Computed values

- K₂TlLi₃I₃Br₃ (space group Cm): DFT-PBEsol (remark: doubtful: the cell and its end members may not have kept one structure) enthalpy of mixing ΔH_mix from the R3m end members TlLiIBr and KLiIBr -1.056 meV per atom